{"formula": "Pca2_1 HfO2 (101) slab in vacuum (8 cation layers)", "case": "polar axis c, with 2 H2O taken up on each face and 1 × (H⁺ taken off on the positive face and H⁺ added on the negative face) per 36 Å² cell", "xc": "r2SCAN+rVV10", "remark": "not checked against measurements; sensitive to the arrangement of H", "vacuum level at the polarization's positive face minus that at its negative face [eV]": 1.46, "change in ionisation energy from the bare film (from the bulk band edge, mean of both faces) [eV]": -0.57}
{"formula": "Pca2_1 Hf0.5Zr0.5O2 (101) slab in vacuum (8 cation layers)", "case": "polar axis c, Hf and Zr in alternate planes, with 1 × (F⁻ added on the positive face and H⁺ added on the negative face) per 37 Å² cell", "xc": "HSE06 on r2SCAN+rVV10 geometries", "remark": "not checked against measurements; sensitive to the arrangement of H", "vacuum level at the polarization's positive face minus that at its negative face [eV]": 0.95, "change in ionisation energy from the bare film (from the bulk band edge, mean of both faces) [eV]": -0.11}